{"formula": "niobium oxytrichloride", "sg": "#113", "measured": "NbOCl3 (P42/mnm): density 3.05 g/cm³", "xc": "r2SCAN+rVV10", "shear modulus [GPa]": 11.8, "Young's modulus [GPa]": 28.9, "Poisson ratio": 0.23, "density [g/cm³]": 3.14, "hydrostatic bulk modulus [GPa]": 15.0, "universal anisotropy index": 2.6}
{"formula": "Ti3Rh2IrGa3", "sg": "P-62m", "xc": "r2SCAN meta-GGA", "shear modulus [GPa]": 77.6, "Young's modulus [GPa]": 204, "Poisson ratio": 0.32, "density [g/cm³]": 9.30, "hydrostatic bulk modulus [GPa]": 182, "universal anisotropy index": 0.11}
{"formula": "NbCoNi4", "sg": "#216", "xc": "r2SCAN meta-GGA", "shear modulus [GPa]": 118, "Young's modulus [GPa]": 302, "Poisson ratio": 0.27, "density [g/cm³]": 9.10, "hydrostatic bulk modulus [GPa]": 223, "universal anisotropy index": 0.12}
{"formula": "Sc6NiBi2", "sg": "#189", "xc": "r2SCAN meta-GGA", "shear modulus [GPa]": 41.8, "Young's modulus [GPa]": 105, "Poisson ratio": 0.26, "density [g/cm³]": 6.02, "hydrostatic bulk modulus [GPa]": 72.2, "universal anisotropy index": 0.21}
{"formula": "C3H6KNO5", "sg": "#14", "xc": "r2SCAN+rVV10", "shear modulus [GPa]": 10.8, "Young's modulus [GPa]": 28.5, "Poisson ratio": 0.32, "density [g/cm³]": 1.88, "hydrostatic bulk modulus [GPa]": 24.9, "universal anisotropy index": 1.9}
{"formula": "CaZnGe2N4", "sg": "#82", "xc": "r2SCAN meta-GGA", "shear modulus [GPa]": 59.6, "Young's modulus [GPa]": 157, "Poisson ratio": 0.32, "density [g/cm³]": 5.12, "hydrostatic bulk modulus [GPa]": 131, "universal anisotropy index": 3.8}
{"formula": "Ru2PtGa3", "sg": "#65", "xc": "r2SCAN meta-GGA", "shear modulus [GPa]": 93.9, "Young's modulus [GPa]": 246, "Poisson ratio": 0.31, "density [g/cm³]": 12.2, "hydrostatic bulk modulus [GPa]": 218, "universal anisotropy index": 0.10}
{"formula": "La3Rh2In3", "sg": "#12", "xc": "r2SCAN meta-GGA", "shear modulus [GPa]": 31.8, "Young's modulus [GPa]": 82.0, "Poisson ratio": 0.29, "density [g/cm³]": 7.68, "hydrostatic bulk modulus [GPa]": 64.8, "universal anisotropy index": 0.83}
{"formula": "Cs2Zn(SO4)2·6H2O", "sg": "P21/c", "measured": "density 2.8753 g/cm³ (293 K)", "xc": "r2SCAN meta-GGA", "shear modulus [GPa]": 9.5, "Young's modulus [GPa]": 25.5, "Poisson ratio": 0.34, "density [g/cm³]": 2.90, "hydrostatic bulk modulus [GPa]": 26.9, "universal anisotropy index": 0.96}
{"formula": "titanium monosulfide", "sg": "#109", "measured": "TiS (P63/mmc): density 4.46 g/cm³", "xc": "r2SCAN meta-GGA", "shear modulus [GPa]": 109, "Young's modulus [GPa]": 264, "Poisson ratio": 0.21, "density [g/cm³]": 4.48, "hydrostatic bulk modulus [GPa]": 150, "universal anisotropy index": 0.12}
{"formula": "ScCrPd6", "sg": "#123", "xc": "r2SCAN meta-GGA", "shear modulus [GPa]": 57.6, "Young's modulus [GPa]": 154, "Poisson ratio": 0.34, "density [g/cm³]": 10, "hydrostatic bulk modulus [GPa]": 161, "universal anisotropy index": 1.6}
{"formula": "Sr5In2", "sg": "#72", "xc": "r2SCAN meta-GGA", "shear modulus [GPa]": 14.4, "Young's modulus [GPa]": 35.2, "Poisson ratio": 0.22, "density [g/cm³]": 3.92, "hydrostatic bulk modulus [GPa]": 21.2, "universal anisotropy index": 0.11}
{"formula": "BaCa3Ir", "sg": "Pm-3m", "xc": "r2SCAN meta-GGA", "shear modulus [GPa]": 16.3, "Young's modulus [GPa]": 41.5, "Poisson ratio": 0.27, "density [g/cm³]": 4.06, "hydrostatic bulk modulus [GPa]": 30.6, "universal anisotropy index": 0.55}
{"formula": "Ni5B3", "sg": "#140", "xc": "r2SCAN meta-GGA", "shear modulus [GPa]": 97.8, "Young's modulus [GPa]": 262, "Poisson ratio": 0.34, "density [g/cm³]": 8.02, "hydrostatic bulk modulus [GPa]": 271, "universal anisotropy index": 0.20}
{"formula": "Ba2ScMoO6", "sg": "P42/mnm", "xc": "r2SCAN+U", "shear modulus [GPa]": 92.9, "Young's modulus [GPa]": 233, "Poisson ratio": 0.25, "density [g/cm³]": 6.17, "hydrostatic bulk modulus [GPa]": 158, "universal anisotropy index": 0.03}
{"formula": "Y3Fe7Ga2", "sg": "#166", "xc": "r2SCAN meta-GGA", "shear modulus [GPa]": 66.1, "Young's modulus [GPa]": 162, "Poisson ratio": 0.23, "density [g/cm³]": 6.80, "hydrostatic bulk modulus [GPa]": 98.1, "universal anisotropy index": 0.06}